1. RuOF (P42/m): r2SCAN meta-GGA incompressibility 178 GPa
2. AgTi2HfN (P4/mmm): r2SCAN meta-GGA size of the Ti NMR quadrupolar coupling CQ 45.9 MHz, highest-frequency Ti NQR line 9.84 MHz, principal EFG component Vzz at the Ag site 0.48 ×10²¹ V/m², EFG asymmetry parameter η at the Ag site 0.00, principal EFG component Vzz at the N site 0.53 ×10²¹ V/m², EFG asymmetry parameter η at the N site 0.00
3. InScMgSe3 (Cmcm): r2SCAN+rVV10 number of electrons in occupied 3d states per Sc atom 1.6, number of electrons in occupied 5s states per In atom 1.9, normalized first moment of the occupied In 5s projected density of states about the VBM -3.15 eV, number of electrons in occupied 5p states per In atom 1.0, number of electrons in occupied 4p states per Se atom 4.9, normalized first moment of the occupied Se 4p projected density of states about the VBM -2.42 eV
4. SnIn2Ir2RhY3 (Amm2): r2SCAN meta-GGA average interband ε₂ between 800 and 2500 nm 36
5. Np2N2Se (P-3m1): r2SCAN meta-GGA Np–N nearest-neighbor distance 2.27 Å, Np–Se nearest-neighbor distance 3.03 Å
6. C15H26Br2N2Zn (P1): r2SCAN+rVV10 incompressibility 12 GPa
7. Cd3Ca5 (P4/mmm): r2SCAN meta-GGA real permittivity ε′ at 633 nm -8.9, imaginary part of the dielectric function at 633 nm 3.5
8. InIrTi6 (Pm-3): r2SCAN meta-GGA density of states at the Fermi level with spin-orbit coupling 1.15 per eV per atom